Calculated properties

Task: estimate the LAK result for orthorhombic ordered Mo1.5W0.5N [Pmm2, no. 25] (remark: doubtful: it includes the strain energy of another functional's geometry).
Answer: formation energy referenced to the Pmmn phases of Mo2N and W2N -10.95 meV/atom